crystal, space group, theory, result
In₂BiTe, Cmcm, r2SCAN+rVV10, absorptive part of the interband relative permittivity at 3 eV 16; absorptive part of the interband relative permittivity at 5 eV 4.9
Sr₃CaCu₄O₈, Pmmm, DFT-r2SCAN, average electron effective mass 0.76 m_e
BaCeZn₂Si₂, P3̄m1, DFT-r2SCAN, net magnetization 0.00 Bohr magnetons per atom
RuAsO₄, I4₁md, DFT-r2SCAN, maximum sphere-projected spin moment 0.53 μB; mean spin-splitting energy over the uppermost 1 eV of the occupied bands 0.128 eV; average spin splitting in the lowest 1 eV of unoccupied states 0.017 eV; E(best non-AM order) − E(best AM order) 2.8 meV per magnetic atom
C₃H₇N₃O₅, C2/c, r2SCAN+rVV10, elastic stiffness C46 1.4 GPa
MgZrSn, P4/nmm, DFT-r2SCAN, mean Bader effective charge Q_B of Mg 1.47 e; mean Bader effective charge Q_B of Zr 1.09 e; mean Bader effective charge Q_B of Sn -2.56 e
K₄MnRu₄(CO₃)₈·8H₂O, P1̄, r2SCAN+U+rVV10, Pugh ratio (K/G) 2.59; longitudinal sound velocity v_L 4.04 km s⁻¹; transverse speed of sound 2.04 km s⁻¹; average elastic wave velocity v_m 2.29 km s⁻¹; Debye temperature θ_D 308 K; κ_min 0.92 W m⁻¹ K⁻¹
VCo₂Ni, P4/mmm, DFT-r2SCAN, N_3d(E_F) of V in states/(eV·V atom) 0.38; N_3d(E_F) of Co in states/(eV·Co atom) 0.42; N_3d(E_F) of Ni in states/(eV·Ni atom) 0.17
SrNbF₇, P2₁/m, DFT-r2SCAN, mean Bader effective charge Q_B of Sr 1.78 e; mean Bader effective charge Q_B of Nb 3.16 e; mean Bader effective charge Q_B of F -0.71 e
CaCuGa, Pnma, DFT-r2SCAN, N_3d(E_F) of Ca in states/(eV·Ca atom) 0.34; N_3d(E_F) of Cu in states/(eV·Cu atom) 0.092; N_4s(E_F) of Ga in states/(eV·Ga atom) 0.042; N_4p(E_F) of Ga in states/(eV·Ga atom) 0.62
Cu₃POSe₃, Cm, DFT-r2SCAN, Pugh ratio (K/G) 2.31; longitudinal sound velocity v_L 3.96 km s⁻¹; transverse speed of sound 2.08 km s⁻¹; average elastic wave velocity v_m 2.32 km s⁻¹; Debye temperature θ_D 260 K; κ_min 0.64 W m⁻¹ K⁻¹
CaFeB₄, Pbam, DFT-r2SCAN, N_3d(E_F) of Ca in states/(eV·Ca atom) 0.007; N_3d(E_F) of Fe in states/(eV·Fe atom) 0.057; N_2p(E_F) of B in states/(eV·B atom) 0.012
Cu₂O(AsO₄), Pnnm, DFT-r2SCAN, zz component of the As electric-field-gradient tensor in its principal axis system 7.54 ×10²¹ V/m²; asymmetry parameter of the electric field gradient at As 0.72; magnitude of the As quadrupole coupling constant 56.7 MHz; highest zero-field quadrupole resonance frequency of the As nuclei 30.7 MHz
SrNbSi₂O₇, C2, DFT-HSE06, calculated E_g 2.25 eV
Ba₃BiO₆, P2₁/c, DFT-HSE06, calculated E_g 0.00 eV
V₂Se₃, P2₁/m, DFT-r2SCAN, plasma energy 0.25 eV; root mean square (RMS) electron velocity on the Fermi surface 1.33 ×10⁵ m/s; minimum plasma frequency 0.20 eV; max. plasma freq. 0.29 eV; product of bulk resistivity and mean free path (ρ_0λ) along the optimal axis 822 ×10⁻¹⁶ Ω m²; spin polarization P of the electric current 17 %
C₁₀H₁₀F₄N₃NbO, Cc, r2SCAN+rVV10, zz component of the Nb electric-field-gradient tensor in its principal axis system 5.02 ×10²¹ V/m²; asymmetry parameter of the electric field gradient at Nb 0.80; magnitude of the Nb quadrupole coupling constant 38.9 MHz; highest zero-field quadrupole resonance frequency of the Nb nuclei 6.13 MHz; zz component of the O electric-field-gradient tensor in its principal axis system -0.87 ×10²¹ V/m²; asymmetry parameter of the electric field gradient at O 0.68
Ni2Cu7, P-31m, DFT-r2SCAN, minimum Cu–Cu interatomic distance 2.50 Å; Ni–Cu nearest-neighbor distance 2.50 Å
TaAsO₄, P1̄, DFT-r2SCAN, mean Bader effective charge Q_B of Ta 3.04 e; mean Bader effective charge Q_B of As 1.86 e; mean Bader effective charge Q_B of O -1.22 e
GaTaBr₆, C2/m, r2SCAN+rVV10, average Bader volume of Ga 20.8 Å3; average Bader volume of Ta 12.3 Å3; average Bader volume of Br 35.8 Å3
Ga2VBr8, C2/m, DFT-HSE06, largest absolute integrated magnetization in any V atomic sphere 2.58 μB
HfCoSi₂, Immm, DFT-r2SCAN, density of states at the Fermi level 0.48 per eV per atom
Y2Cu2Sb, P4/mbm, DFT-r2SCAN, L* value 77; a* (CIELAB colour) -2; b* coordinate in CIELAB colour space 4; chroma in the CIE L*a*b* colour space 5
dicobalt nitride, Pbcn, DFT-HSE06, calculated E_g 0.15 eV